Task: estimate the B2GP-PLYP-D3(BJ)//ωB97X-D3(BJ) result for the gas-phase dissociative ionization e⁻ + Pt(MeCp)Me → PtMe + MeCp⁺ + 2 e⁻ (remark: not checked against measurements; a ground state's spin is unsure).
Answer: thermochemical threshold energy at 0 K 10.61 eV

Q: What does ωB97M-V//ωB97X-D3(BJ) give for the gas-phase dissociative ionization e⁻ + Ir(C5Me5)(CO)2 → Ir(CO)2 + C5Me5⁺ + 2 e⁻ (remark: not checked against measurements)?
A: The thermochemical threshold energy at 0 K is 10.91 eV.

Q: What does PBE0-D3(BJ)//ωB97X-D3(BJ) give for the gas-phase dissociative electron attachment e⁻ + SiHMe(OEt)2 → SiH(OEt)2 + CH3⁻ (remark: not checked against measurements)?
A: The thermochemical threshold energy at 0 K is 3.96 eV.

Q: What does CCSD(T)//ωB97X-D3(BJ) give for the gas-phase dissociative ionization e⁻ + Si(OMe)4 → Si(OMe)3 + OCH3⁺ (rearranged) + 2 e⁻ (remark: not checked against measurements)?
A: The thermochemical threshold energy at 0 K is 12.57 eV.

Q: What does PBE0-D3(BJ)//ωB97X-D3(BJ) give for the AuCl2 + Cl⁻ channel of DEA to gaseous AuCl3 (remark: not checked against measurements)?
A: The thermochemical threshold energy at 0 K is -2.26 eV.

Q: What does B2GP-PLYP-D3(BJ)//ωB97X-D3(BJ) give for the gas-phase ion-pair formation e⁻ + CHF=CH → C2H2⁺ + F⁻ + e⁻ (parent molecule: 2-fluorovinyl radical) (remark: not checked against measurements)?
A: The thermochemical threshold energy at 0 K is 9.75 eV.

Task: estimate the r2SCAN-D4//ωB97X-D3(BJ) result for the gas-phase DEA channel Ru(OH)4 + e⁻ → Ru(OH)3⁻ + OH (remark: not checked against measurements; a ground state's spin is unsure).
Answer: thermochemical threshold energy at 0 K 1.76 eV

Q: What does PBE0-D3(BJ)//ωB97X-D3(BJ) give for the gas-phase dissociative electron attachment e⁻ + SnHI3 → SnHI2 + I⁻ (remark: not checked against measurements)?
A: The thermochemical threshold energy at 0 K is -0.49 eV.

Q: What does B2GP-PLYP-D3(BJ)//ωB97X-D3(BJ) give for the gas-phase dissociative ionization e⁻ + NbCl5(NH3) → NbCl4(NH3)⁺ + Cl + 2 e⁻ (remark: not checked against measurements)?
A: The thermochemical threshold energy at 0 K is 10.28 eV.

Q: What does ωB97M-V//ωB97X-D3(BJ) give for the gas-phase dissociative electron attachment e⁻ + C2F5Cl → CF2Cl + CF3⁻ (parent molecule: chloropentafluoroethane) (remark: not checked against measurements)?
A: The thermochemical threshold energy at 0 K is 2.19 eV.

Task: estimate the r2SCAN-D4//ωB97X-D3(BJ) result for the gas-phase dissociative electron attachment e⁻ + HfCl4(NHMe2) → HfCl3(NHMe2) + Cl⁻ (remark: not checked against measurements).
Answer: thermochemical threshold energy at 0 K 1.54 eV

Task: estimate the B2GP-PLYP-D3(BJ)//ωB97X-D3(BJ) result for the Mn(CO) + Br⁻ channel of DEA to gaseous MnBr(CO) (remark: not checked against measurements; spin-contaminated; a ligand is only loosely held, with no true bond).
Answer: thermochemical threshold energy at 0 K -0.10 eV

Task: estimate the r2SCAN-D4//ωB97X-D3(BJ) result for the SiO + I⁻ channel of DEA to gaseous SiOI (remark: not checked against measurements).
Answer: thermochemical threshold energy at 0 K -2.08 eV

Task: estimate the ωB97M-V//ωB97X-D3(BJ) result for the gas-phase dissociative electron attachment e⁻ + SiMe3(NC4H8) → SiMe3 + NC4H8⁻ (ligand: pyrrolidino) (remark: not checked against measurements).
Answer: thermochemical threshold energy at 0 K 3.62 eV

Task: estimate the ωB97M-V//ωB97X-D3(BJ) result for the gas-phase dissociative electron attachment e⁻ + Ta(vinyl)Cl4 → Ta(vinyl)Cl3⁻ (rearranged) + Cl (remark: not checked against measurements).
Answer: thermochemical threshold energy at 0 K 1.49 eV

Task: estimate the ωB97M-V//ωB97X-D3(BJ) result for the gas-phase dissociative ionization e⁻ + RhCp(CO)(OH2) → RhCp(OH2) + CO⁺ + 2 e⁻ (remark: not checked against measurements).
Answer: thermochemical threshold energy at 0 K 16.11 eV